First-principles data

a Si dangling bond (backed by three O) near the interface of SiO2 on Si(001) (model 2), 2.6 Å into the amorphous SiO2 from interface 1, total charge 0, reaction: Si-H + H2S → Si-SH + H2 / HISS (remark: one path at one site in one model; not checked against measurements) / energy of the initial state with respect to a lone neutral passivated site and a free H2S molecule 0.15 eV / energy of the final configuration relative to an isolated uncharged passivated centre and one H2S molecule in vacuum 0.34 eV